Computed values

The (110) surface of MgScZr2 (Pmm2) (10.3 Å film) was studied in DFT (PBEsol), where its specific surface energy equals 1.43 J m-2.

A (001) slab of cubic CdZrF6 (Fm-3m) (film 16.9 angstroms in thickness) was studied in GAM, where its VBM depth below vacuum equals 9.73 eV.

Within rev-vdW-DF2, a sheet of SbBO3 (P-1) (4 layers) is found to have an electron affinity of 2.94 eV.

A germanium substitutional on aluminum (Ge_Al) (10-fold site) in monoclinic LaMn4Al8 (C2/m) (substituted fraction x = 1/16) was studied in DFT (LDA) (remark: not the ground state), where its average DOS within approximately ±0.4 eV of the Fermi level equals 0.635 states/eV per atom, its electron spin polarization in an energy window around EF equals -36.40 %, its total magnetization of the cell equals 19.21 μ_B and its largest single-site spin moment (m_max) equals 2.698 μ_B.

Cu2CdO4 (I41/a) was studied in SG4, where its calculated largest spacing between adjacent energy levels near the Fermi level equals 0.316 eV and its calculated highest occupied to lowest unoccupied eigenvalue gap equals 0.316 eV.

A (110) slab of bcc Fe (Im-3m) (film 11.8 angstroms in thickness) was studied in DFT (PBEsol), where its average DOS within approximately ±0.2 eV of the Fermi level equals 1.059 states/eV per atom, its electron spin polarization in an energy window around EF equals 24.19 %, its largest single-site spin moment (m_max) equals 2.440 μ_B, its magnetocrystalline anisotropy energy (MAE, easy axis positive) equals 0.062 meV atom⁻¹, its E_MCA/A of the film (> 0 for easy axis) equals 1.091 mJ/m² and its orbital moment m_orb of the most strongly magnetic element equals 0.045 μ_B.

An aluminum substitutional on indium (Al_In) (site 2 of 2) in monoclinic In3GaAs2Sb2 (C2) (substituted fraction x = 1/12) was studied in DFT (r2SCAN), where its lattice constant a equals 13.78 angstrom, its unit-cell parameter b equals 6.208 angstrom, its c-axis length equals 6.201 angstrom, its ⟨dNN⟩ (dopant site, 4-fold coordination) equals 2.613 angstrom and its atomic volume change ΔΩ/Ω0 equals -1.221 %.

Within hybrid DFT (HSE06), a (110) slab of tetragonal Hf2TaAu (P4/mmm) (film 9.5 angstroms in thickness) (remark: doubtful: it includes the strain energy of another functional's geometry) is found to have a specific surface energy of 1.86 J m-2.

A neutral Ga vacancy (site 1 of 3) in Y2IrNi3Ga4 (P-4m2) (30-atom cell, from the pure elements) was studied in hybrid DFT (HSE06) (remark: doubtful: it includes the strain energy of another functional's geometry), where its ΔEf equals 1.71 eV.

Within r²SCAN-L, Nb2VC2 (P4/mbm) is found to have a formation energy from the elements of -0.38 eV per atom.

monoclinic Pt2Ni5Ga2 (C2/m) was studied in DFT (r2SCAN), where its formation energy from the elements equals -0.26 eV per atom.

Within DFT (PBEsol), the (11-20) surface of InNiO3 (R3c) (10.4 Å film) is found to have a magnetization M of 0.20 μB per atom.

Within DFT (r2SCAN), a neutral C interstitial in HfTa2Nb3N6 (P-6m2) (48-atom cell, from the pure elements) is found to have a ΔEf of 5.12 eV.

A scandium substitutional on titanium (Sc_Ti) (next to 2 Au, 6 Ga and 4 Ti) in orthorhombic Ti6AuGa5 (Immm) (substituted fraction x = 1/18) was studied in DFT (r2SCAN), where its average DOS within approximately ±0.4 eV of the Fermi level equals 0.791 states/eV per atom.

Within HISS, a (010) slab of monoclinic Mg2CdZnSe4 (Cm) (film 6.3 angstroms in thickness) (remark: doubtful: it includes the strain energy of another functional's geometry) is found to have a specific surface energy of 0.43 J m-2.

A neutral W vacancy (site 1 of 3) in TaW7 (P-4m2) (32-atom cell, W-rich) was studied in SOGGA11 (remark: doubtful: it includes the strain energy of another functional's geometry), where its ΔEf equals 3.33 eV.